{"compound": "Cs2PbCl2At2", "space_group": "I4/mmm", "method": "r²SCAN", "softest optical mode frequency at q = 0 (negative if unstable) [1/cm]": 21.74, "average ε∞": 3.667, "isotropically averaged refractive index n(λ → ∞)": 1.915}